DFT results

compound; symmetry; method; remark; result
CuPd2Ni2; Cmcm; PBEsol; -; mean nearest-neighbour (NN) distance of nickel for a coordination number of 12 2.601 Å
PtNi3Nb4; Fmm2; r2SCAN; -; mean nearest-neighbour (NN) distance of nickel for a coordination number of 12 2.739 Å
Ir4Rh6NiPt3; P1; r2SCAN; -; mean nearest-neighbour (NN) distance of nickel for a coordination number of 12 2.680 Å
Ni2CoFe9Mn3; Cm; PBEsol; doubtful; "mean nearest-neighbour (NN) distance of nickel for a coordination number of 12 2.450 Å; mean nearest-neighbour (NN) distance of cobalt for a coordination number of 12 2.447 Å"
Fe2Co2Ni3Au5; Cm; PBEsol; -; "mean nearest-neighbour (NN) distance of nickel for a coordination number of 12 2.678 Å; mean nearest-neighbour (NN) distance of gold for a coordination number of 12 2.685 Å"
Rh21Ni2Pt; Immm; r2SCAN; -; mean nearest-neighbour (NN) distance of nickel for a coordination number of 12 2.665 Å
NiFe2Pt2Si2; Cm; r2SCAN; -; "mean nearest-neighbour (NN) distance of nickel for a coordination number of 12 2.628 Å; mean nearest-neighbour (NN) distance of iron for a coordination number of 12 2.647 Å"
Sn4Cu4PdNi7; Pmmm; r2SCAN; -; mean nearest-neighbour (NN) distance of nickel for a coordination number of 12 2.659 Å